{"formula": "intermetallic TiPt₂Ga", "sg": "P6₃/mmc", "xc": "r2SCAN+SOC", "density of states within about 0.2 eV of the Fermi level [states/eV per atom]": 0.463}
{"formula": "Co₂Zn₂Si (cobalt zinc silicide)", "sg": "P3̄m1", "xc": "GGA-PBEsol", "phonon-limited resistivity at 300 K [μΩ cm]": 15}
{"formula": "Ta₂WMoP₄ (tantalum tungsten molybdenum phosphide)", "sg": "P3m1", "xc": "DFT-LDA", "remark": "doubtful: it includes the strain energy of another functional's geometry", "energy of formation [eV/atom]": -0.8}
{"formula": "zinc orthovanadate", "sg": "P1̄", "xc": "MS0", "remark": "doubtful: it includes the strain energy of another functional's geometry", "energy of formation [eV/atom]": -2.0}
{"formula": "RbLi₂ScAs₂ (rubidium lithium scandium arsenide)", "sg": "P3̄m1", "xc": "DFT-LDA", "energy of formation [eV/atom]": -0.9}
{"formula": "Al₄P₂AsSb", "sg": "I4̄", "xc": "HSE", "calculated smallest direct gap [eV]": 1.841}
{"formula": "KSrP (potassium strontium phosphide)", "sg": "R3̄m", "xc": "evGW@r2SCAN", "calculated smallest direct gap [eV]": 1.841}
{"formula": "Mo₂Ta₂CN", "sg": "P3̄m1", "xc": "r²SCAN", "density of states within about 0.2 eV of the Fermi level [states/eV per atom]": 0.546, "Drude plasma energy (mean over directions) [eV]": 4.868, "Drude plasma energy (in the basal plane) [eV]": 5.052, "Drude plasma energy (along c) [eV]": 4.479, "resistivity times mean free path, ρλ (mean over directions) [10⁻¹⁶ Ω m²]": 10.23, "resistivity times mean free path, ρλ (in the basal plane) [10⁻¹⁶ Ω m²]": 9.350}
{"formula": "In6PAs3Sb2", "sg": "P3m1", "xc": "GAM", "calculated band gap [eV]": 0.0}
{"formula": "MgCdHg2S4", "sg": "Pm", "xc": "SOGGA11", "energy of formation [eV/atom]": -0.5}
{"formula": "molybdenum digermanide", "sg": "Fddd", "xc": "r²SCAN", "density of states within about 0.2 eV of the Fermi level [states/eV per atom]": 0.114}
{"formula": "intermetallic HfTiNbAu", "sg": "P4mm", "xc": "GGA-PBEsol", "energy of formation [eV/atom]": -0.3}